Ag₂Sn₂Te₃ (P2₁/c, monoclinic) / r2SCAN+rVV10 / volume 28.9 Å^3/atom
PtTe (R3̄m, rhombohedral) / DFT-r2SCAN / spin polarization P of the electric current (P < 0 for minority spin) 0.00 % / smallest principal plasma frequency 5.10 eV / free-carrier plasma frequency along the direction where it is highest 6.73 eV / resistivity–mean free path product 11.3 10⁻¹⁶ Ω m² / resistivity × electron MFP, best axis 9.9 10⁻¹⁶ Ω m² / product of bulk resistivity and mean free path along the least favourable axis 16.0 10⁻¹⁶ Ω m²
ZrMoAl6 (P4/mmm) / HSE06 with spin-orbit coupling / energy gap Eg from HSE06 with spin-orbit interaction 0.00 eV / E_inv (HSE06, negative for inverted bands) -2.69 eV
W₂FeB₂ (Immm, orthorhombic), (112) surface / DFT-r2SCAN / surface formation energy 3.15 J/m²
KYGeS₄ (P2₁, monoclinic), temperature: 300, mass of: K, mass: 1.0 / Boltzmann equation in r2SCAN, with K's mass set to 1 / off-diagonal share of the phonon thermal conductivity at room temperature from r2SCAN Boltzmann transport with one atomic species assigned a different mass 6.09 % / four-phonon contribution to the total scattering rate of heat-carrying phonons at room temperature with one element's mass modified (BTE, r2SCAN) 9.1 % / Λ50 at room temperature (phonon BTE, r2SCAN, mass of one element changed) 34.0 nm / κph,a (300 K, r2SCAN BTE, modified mass for one atomic species) 3.26 W m-1 K-1 / b-axis lattice thermal conductivity at room temperature (BTE, r2SCAN) with the atomic mass of one element changed 2.47 W m-1 K-1 / lattice thermal conductivity along the c axis at room temperature (BTE, r2SCAN, one element's mass modified) 1.13 W m-1 K-1
AgSbCl4 (C2/c) / DFT-HSE06 / calculated Eg 3.42 eV
Y₂MnFeO₆ (P2₁/c, monoclinic), temperature: 300 / Boltzmann equation in r2SCAN / mean phonon Γ/ω (r2SCAN, 300 K) 2.5 % / proportion of the phonon thermal conductivity due to interband tunnelling at room temperature in r2SCAN 11.95 %
W₂Si (Fddd, orthorhombic) / DFT-r2SCAN / formation enthalpy -0.15 eV atom⁻¹
LuNbC₂ (R3̄m, rhombohedral) / DFT-r2SCAN / shear modulus μ 171 GPa / elastic modulus (E) 408 GPa
Ge₃AsP₂ (C2/m, monoclinic) / DFT-HSE06 / calculated smallest direct band-gap energy Eg,dir 1.24 eV
InAsSe (Pnma, orthorhombic) / optB86b-vdW / total magnetic moment per atom 0.00 μ_B/atom
NaNbS₆ (Cc, monoclinic) / DFT-HSE06 / calculated Eg 2.47 eV
Sc₁₂Ni₆Si (Im3̄, cubic) / r2SCAN, with independent particles / optical constant k of the film at 365 nm 2.45 / n (film, λ = 365 nm) 2.05
Ag₈In (I4/mmm, tetragonal), (411) surface / DFT-r2SCAN / WF 4.28 eV
HgMoO₄ (C2/c, monoclinic) / r2SCAN+rVV10 / shear modulus μ 37 GPa / elastic modulus (E) 96 GPa
wurtzite-derived Mg₂PN₃ / Boltzmann equation in r2SCAN / off-diagonal share of the lattice thermal conductivity at room temperature from r2SCAN Boltzmann transport 1.45 % / ratio of largest to smallest principal lattice thermal conductivity at room temperature from the phonon Boltzmann equation at the r²SCAN level 1.43 / smallest principal value of the lattice thermal conductivity tensor at room temperature from the Boltzmann transport equation with r²SCAN 22.40 W m-1 K-1 / average phonon linewidth-to-frequency ratio at room temperature from the Boltzmann transport equation with r2SCAN 0.90 % / r2SCAN direction-averaged lattice thermal conductivity κL at room temperature 27.8 W m-1 K-1